Computed values

With DFT-PBEsol, we obtain for cubic ScPb₂TaO₆ a V/N of 13.3 Å3/atom.
With DFT-PBEsol, we obtain for Li₂CuBi [Fm3̄m, #225] (at 8 GPa) a V/N of 14.4 Å3/atom.